Simulation summary

Within r²SCAN+rVV10, OH-covered amorphous HfO2 (6.7 nm⁻²) at a HCl coverage of 3.3 nm⁻² (in-plane supercell area: 1.20 nm2) (remark: a rebuilt layer, which a real surface needn't reach; from a provisional projection; one patch of a glass that a learned potential made) is found to have a mean Cl-Hf ICOHP for added Cl bonded to 1 Hf of -3.84 eV and an ICOBI bond index of the Cl–Hf bonds, averaged over added Cl with Hf coordination number 1 of 0.59.

Within r²SCAN-D4//ωB97X-D3(BJ), the gas-phase dissociative ionization e⁻ + MoCp2Cl → MoCpCl + Cp⁺ + 2 e⁻ (remark: not checked against measurements) is found to have a thermochemical threshold E_th(0 K) of 11.62 eV.

Within DFT (PBEsol), the [1-10] step on the (110) surface of WSi2 (C11b structure, unreconstructed, one layer high, from the vicinal (2 2 -1) surface with terraces 15.6 Å wide, lowest-energy edge termination in PBEsol at midway chemical potentials, whose least coordinated atom is Si with 5 neighbours, with 1 more Si atom per period than the crystal and its terraces would have, for the W atom with 9 neighbours within 3.13 Å) is found to have a z − z_bulk (z along the outward normal of the vicinal surface) of -0.05 Å, an average change from bulk in the lengths of bonds to neighboring atoms of -0.9 % and a centre of gravity of the occupied d states referenced to the Fermi energy of -2.61 eV.

IrOCl⁺ formation from gas-phase IrOCl2 (e⁻ + IrOCl2 → IrOCl⁺ + Cl + 2e⁻) was studied in CCSD(T)//ωB97X-D3(BJ) (remark: not checked against measurements; some of this molecule's thresholds have a large triples correction), where its thermochemical threshold E_th(0 K) equals 12.91 eV.

Within r²SCAN on HSE06 geometries, Fe at an interstitial site in corundum (Al2O3) (charge +1, spin 3/2, about Ci symmetry, nucleus: Al with 6 O at 1.84 to 1.98 Å, 3.69 Å from the atom with the most spin, mean of 2 alike) is found to have a quadrupole coupling constant C_Q(²⁷Al) of -2.57 MHz and a spin density integrated over the atom's Voronoi cell of 0.002 electrons.

Within RPBE//rev-vdW-DF2, CH2CHC* dissociation to CHCHC* + H* at the (0001) surface of cobalt (remark: not checked against measurements) is found to have a ΔE_r (each adsorbed species calculated separately) of 0.05 eV.

Within r²SCAN+rVV10, the reaction Si-O + HF → Si-F + H-O of one molecule with one Si-O bond in amorphous Si-O-C network in which 9% of the atoms are C and none are H (model stoichiometry Si42C10O64) (at the top of the barrier, for one 1.67 Å bond picked for a low TS, first shell of attacked Si: 4 O, of leaving O: 2 Si, angle at that O: 133°) (remark: the glass is a bond-switching model) is found to have an imaginary vibrational frequency with the remaining glass atoms frozen of 331 1/cm, a distance of the departing oxygen atom from the attacked silicon atom of 1.83 Å, a r(Si_attacked–F_molecule) of 1.98 Å, a distance between the attacking molecule's fluorine and the transferring hydrogen of 1.07 Å and a separation between the departing oxygen and the hydrogen being transferred of 1.31 Å.

Within PBEsol on r²SCAN geometries, B on Al's site at the antiphase boundary on (110) in AlAs (space group F-43m) (after sliding sideways from the ideal structure, charge 0) (remark: not checked against measurements; the reference site may not be converged) is found to have a ΔE_seg (site adjacent to the fault plane, nearest position, negative = segregation favored) of -0.648 eV.

the Σ65 (810)[001] symmetric tilt grain boundary in diamond-cubic Si was studied in r2SCAN meta-GGA, where its d_min(Si-Si) equals 2.28 Å.

Within HISS + one-dimensional multiphonon theory with HSE06 coupling, Ti at an interstitial site in 4H-SiC (μ_tot(q = +3) = 1 μB, μ_tot(q = +2) = 2 μB) (remark: the carrier changes its orbital on the way; from an extrapolated curve; the repulsion is overstated; such values missed their lab check badly, and real capture can be far faster) is found to have a hole capture cross section by direct multiphonon emission at 300 K for the defect in charge state +2 of 5.1e-21 cm².

A surface O atom (bonded to H and Si, and to In of the adsorbate; level with the adsorbate-free surface's top heavy atom) beside the adsorbed product of the step O-InMe2* + O3 → O-InMe(OOOMe)* (earlier: InMe3 binds at O-H and loses Me as CH4) on OH-terminated α-cristobalite SiO2(101) bearing 4.9 single Si–OH groups per square nanometer (surface concentration Γ = 0.61 nm⁻²) was studied in r²SCAN on r²SCAN+rVV10 geometries (remark: the product may have lower forms), where its initial-state Bader charge of O (no core hole) equals -1.45 e and its Bader atomic charge q(O) in the core-hole final state, hole charge counted equals -1.02 e.

hydrogen adatom on hydrogen-precovered rhodium (111) (13.9 × 10¹⁴ preadsorbed atoms/cm²) (periodic surface cell of 1.01 square nanometres) was studied in RPBE//rev-vdW-DF2 (remark: the same calculation in rev-vdW-DF2 missed its lab check on clean surfaces), where its H2(g)-referenced formation energy equals -0.32 eV and its shift in adsorption energy vs. the clean surface (positive if weaker) equals 0.06 eV.